First-principles data

formula	symmetry	system	method	remark	result
Ir(EtCp)(chd) adsorbed on Ir(211) precovered with 7.7 NH per nm²	-	1.82 nm² cell, chd: 1,3-cyclohexadiene	rev-vdW-DF2	this method missed its lab check on clean surfaces; an adsorbate's ring lies on the surface, and has nearly left its metal; it binds differently on the clean surface	change in adsorption energy relative to the clean surface (positive = weaker binding) 3.03 eV
pristine anatase TiO₂(101)	-	surface Ti atom (bonded to 5 O, and to O of the adsorbate; 0.7 Å below the adsorbate-free surface's top heavy atom) beside intact adsorbed acetone, coverage 0.86 × 10¹⁴ cm⁻²	HSE06 ΔSCF on r2SCAN+rVV10 geometries	less sure for a transition metal in a compound	ΔBE(Ti 2p3/2) vs. the substrate peak 0.06 eV
(110) face of bare tantalum	-	ordered monolayer of the thiol C6H6S (R-SH → RS* + ½ H2, R = phenyl)	rev-vdW-DF2	not checked against measurements; a small difference, which magnifies errors; at one density or more, a ring has leant over, and binds through its carbons; at one density or more, a packing with broken molecules is lower, so the layer may not last	reaction energy per additional molecule as coverage goes from 3.72 to 4.35 nm⁻² (negative if favourable) -0.8 eV
[TeO₂(H₃SiO₄)(OH)₃]2− in water	-	octahedral, singlet, ligand bound by 1 O, protonated at O ×3; ligand, in any protonation state: silicate	ωB97M-V/SMD//B3LYP-D4 with no outer waters	-	Te–O(ligand) WBI 0.44; lowest tellurium–oxido Wiberg bond order 0.81; largest Te=O Wiberg bond index 0.82; WBI_min(Te–OH) 0.51; maximum tellurium–hydroxide bond order (Wiberg) 0.54
N_O near the a-HfO₂/a-In₃GaZn₂O₈ interface	-	mixed Ga/Hf/Zn coordination (1/1/1), 0.5 Å inside a-In₃GaZn₂O₈ from interface 1	DFT-HSE06	one site in one model; a metastable level; the glass itself may hold the carrier; includes a wider rearrangement of the stack; not converged with the cell's size; its depth differs with its charge; this method missed its lab check; includes rebonding	mass-weighted displacement ΔQ between charge states +4 and +3 18.4 amu^½ Å
α-cristobalite SiO2(101) with 2.4 OSiMe3 and 2.4 OH per nm²	-	band of the umbrella of CH3 bonded to Si (5 modes per cell) at the reacting site after the step O-H* + SiMe3(NMe2) → O-SiMe3* + HNMe2, 1.6 nm² cell	r2SCAN+rVV10	such values missed their lab check in r2SCAN+rVV10; one of several forms of this termination; the product may have lower forms	harmonic wave number of the lowest-energy mode in the band 1257 1/cm; position of the band's highest-lying mode in the harmonic approximation 1272 1/cm
ordered Hf₀.₅Zr₀.₅O₂	No. 7	Ga–Y defect pair (GaHf–YZr), polar orthorhombic phase, Hf and Zr in alternate (001) planes, charge -1, spin 1/2, about C1 symmetry, nucleus: Hf with 7 O at 2.03 to 2.29 Å, 2.29 Å from the atom with the most spin	r2SCAN on HSE06 geometries	this charge is never the stable one; the isotropic part lacks core polarization	A_iso(¹⁷⁷Hf) -15.2 MHz; axial part (A∥ − A_iso)/2 of the ¹⁷⁷Hf hyperfine tensor -0.48 MHz
clean (110) facet of NiAl	-	ordered monolayer of the carboxylic acid C7HF5O2 (R-COOH → RCOO* + ½ H2, R = pentafluorophenyl), 2-molecule cell, 4.33 molecules/nm²	optB88-vdW on rev-vdW-DF2 geometries	not checked against measurements	per-molecule reaction energy ΔEr (from the uncoated surface and gaseous reactant, ΔEr < 0 favorable) -2.29 eV